Simulation summary

Formula  Case  Method  Remark  Result
silicon (Si)  Os<sub>i</sub>, charge -1, spin 1/2, about D2d symmetry, nucleus: Os with 10 Si at 2.46 to 2.71 Å, part of the defect and with the most spin  r²SCAN on HSE06 geometries  -  Voronoi spin population of the atom 0.405 electrons
transition state of the gas-phase ligand exchange Ir(acac)(CO)2 + BCl3 → IrCl(CO)2 + BCl2OC(CH3)(CHC(CH3)(O))  singlet path, step 1 of 2; acac: acetylacetonate  ωB97X-D3(BJ)  -  B-O internuclear distance for the bond formed in going from reactants to products 1.50 Å; Mayer bond order for the boron–oxygen bond established in the course of the reaction 0.77
neutral Cd atom interacting with a neutral Te atom in vacuum  CM-frame energies, classical scattering off the repulsive wall of the lowest electronic state found  scalar-relativistic r²SCAN  not checked against measurements  MTCS at 100 eV 5.43 Å²; MTCS at 300 eV 3.58 Å²; MTCS at 1000 eV 2.04 Å²; MTCS at 3000 eV 1.11 Å²
amorphous In-Ga oxide (In:Ga = 1:1)  In atom (neighbours O at 2.11, 2.19, 2.22, 2.26, 2.28 and 2.44 Å; nearest metal Ga at 3.13 Å), defect-free, quenched sample 4  r²SCAN ΔSCF  not checked against measurements; a learned potential made the glass  In 3d BE shift vs. mean In BE of the defect-free film 0.51 eV
the gas-phase reaction GeCl3(NHMe) → GeCl3 + NHMe  -  r²SCAN-D4//PBE0-D3(BJ)  not checked against measurements  reaction enthalpy for bond cleavage at 298 K 294.3 kJ/mol
bare Cu(111) slab  reaction Hf(OiPr)4 → C12H27HfO4* + H* (by C-H scission; Hf(OiPr)4 = tetraisopropoxohafnium) at a full inhibitor layer of acetylacetone (enol) (bound by Hacac → C5H7O2* + ½ H2; 2.7 per nm²), lateral cell area 1.48 nm², under 10 Pa of gas  transition-state theory on optB88-vdW//r²SCAN+rVV10  not checked against measurements; a product has no bond to the surface, and might desorb; an unconfirmed saddle; the inhibitors move aside, over an unknown barrier; with estimated vibrations  log10 of the net turnover frequency in s⁻¹ at 150 °C, neglecting competing reactions -0.7; log10 of the net turnover frequency in s⁻¹ at 250 °C, neglecting competing reactions -1.4; log10 of the net turnover frequency in s⁻¹ at 350 °C, neglecting competing reactions -1.8
gadolinium-doped Hf<sub>0.5</sub>Zr<sub>0.5</sub>O<sub>2</sub> in the polar Pca2_1 phase, Gd on 6.25% of cation sites with compensating V_O on 1.56% of O sites  (111) epitaxial film, +2% biaxial strain, alloy modeled by one Hf<sub>15</sub>Zr<sub>15</sub>Gd<sub>2</sub>O<sub>63</sub> SQS  GGA-PBEsol  not checked against measurements  orientationally averaged static dielectric constant, clamped cell 28.1; out-of-plane static dielectric constant at fixed strain 26.6; average high-frequency dielectric constant ε<sub>∞</sub> 5.25; long-axis (a) static dielectric constant, strain-clamped 22.8; ε<sub>22</sub>(0), electronic plus ionic, at fixed strain 29.7; ε<sub>c</sub> at fixed strain (static, polar axis) 31.9
B19 AuCd  monocrystalline with (110) top facet, current flow in the plane of that facet and normal to [001], zero surface specularity  r²SCAN + a Boltzmann size-effect model  not checked against measurements; its bulk resistivity comes from a calculation that missed its lab check  square-wire resistivity at 295 K and 5 nm linewidth 23.1 μΩ cm; square-wire resistivity at 295 K and 10 nm linewidth 15.2 μΩ cm; square-wire resistivity at 295 K and 20 nm linewidth 11.1 μΩ cm